r²SCAN+rVV10 predicts that the GeTe (100) [Fm-3m]/LiZnP (110) [F-43m] interface has a work of separation W<sub>sep</sub> of 0.59 J/m2, a shortest film–substrate distance of 2.51 Å and an interfacial dipole shift of 0.29 eV. r²SCAN+rVV10 predicts that the CaZnF<sub>4</sub> (112) [I4<sub>1</sub>/a]/YF<sub>3</sub> (101) [Pnma] interface has a work of separation W<sub>sep</sub> of 1.09 J/m2, a shortest film–substrate distance of 2.07 Å and an interfacial dipole shift of 0.30 eV. r²SCAN+rVV10 gives the Se (10-10) [P3<sub>1</sub>21]/BaO<sub>2</sub> (001) [I4/mmm] interface a work of separation W<sub>sep</sub> of 0.32 J/m2, a shortest film–substrate distance of 2.74 Å and an interfacial dipole shift of 0.42 eV. r²SCAN+rVV10 gives P42/mnm SnO2(100) on R-3m Ba3V2O8(01-12) a work of separation W<sub>sep</sub> of 1.00 J/m2, a shortest film–substrate distance of 2.01 Å and an interfacial dipole shift of 1.51 eV. r²SCAN+rVV10 gives Fm-3m TaN(100) on I4/mmm K2UO4(001) (remark: this method failed a lab check: work of separation) a work of separation W<sub>sep</sub> of 1.05 J/m2. r²SCAN+rVV10 gives the Ni<sub>3</sub>Sn<sub>4</sub> (001) [C2/m]/Li<sub>3</sub>TaO<sub>4</sub> (001) [C2/c] interface (remark: this method failed a lab check: work of separation) a work of separation W<sub>sep</sub> of 0.62 J/m2. r²SCAN+rVV10 predicts that Im-3m W(110) on Cmcm Sr2Ta2O7(010) (remark: this method failed a lab check: work of separation) has a work of separation W<sub>sep</sub> of 1.14 J/m2. r²SCAN+rVV10 predicts that the RuAs<sub>2</sub> (010) [Pnnm]/InN (10-10) [P6<sub>3</sub>mc] interface has a work of separation W<sub>sep</sub> of 1.08 J/m2, a shortest film–substrate distance of 1.89 Å and an interfacial dipole shift of 0.37 eV. r²SCAN+rVV10 gives the Lu<sub>2</sub>O<sub>3</sub> (100) [Ia-3]/AlInN<sub>2</sub> (010) [Pmc2<sub>1</sub>] [wurtzite (10-10)] interface a work of separation W<sub>sep</sub> of 1.72 J/m2, a shortest film–substrate distance of 2.07 Å and an interfacial dipole shift of -1.34 eV. r²SCAN+rVV10 predicts that the BaNb<sub>7</sub>O<sub>9</sub> (001) [P4/mmm]/AgInO<sub>2</sub> (01-12) [R-3m] interface (remark: this method failed a lab check: work of separation) has a work of separation W<sub>sep</sub> of 1.05 J/m2. r²SCAN+rVV10 predicts that the AcBr<sub>3</sub> (11-20) [P6<sub>3</sub>/m]/AlP (110) [F-43m] interface has a work of separation W<sub>sep</sub> of 0.31 J/m2, a shortest film–substrate distance of 2.45 Å and an interfacial dipole shift of -0.74 eV. r²SCAN+rVV10 gives Pnma Ni2Si(001) on R-3 MnTiO3(10-14) (remark: this method failed a lab check: work of separation) a work of separation W<sub>sep</sub> of 1.57 J/m2. r²SCAN+rVV10 predicts that I-42d CuInSe2(103) on I-42d CuAlTe2(103), fit 2 has an ideal work of separation of 1.40 J/m2, a shortest cross-interface distance d<sub>min</sub> of 2.42 Å and a potential step due to the interface dipole of -0.27 eV. r²SCAN+rVV10 predicts that the interface between Al (001) and SiC (11−20) (4H structure) (remark: this method failed its lab check) has a work of separation W<sub>sep</sub> of 2.51 J/m2, a min(W<sub>sep</sub>, 2γ_metal) of 2.39 J/m2 and an equilibrium wetting angle θ<sub>eq</sub> of 0 deg. As measured, Al on SiC has a work of adhesion of 1.45 J/m² (1373 K, liquid metal). r²SCAN+rVV10 gives the NiAl (110) [Pm-3m]/MnO (100) [Fm-3m] interface (remark: this method failed a lab check: work of separation) a work of separation W<sub>sep</sub> of 1.26 J/m2. r²SCAN+rVV10 gives P63/mmc Ti3Al(0001) on I41/amd Mo2N(001) a work of separation W<sub>sep</sub> of 4.08 J/m2, a shortest film–substrate distance of 2.06 Å and a Φ(Ti<sub>3</sub>Al) − Φ(Mo<sub>2</sub>N) of 0.45 eV.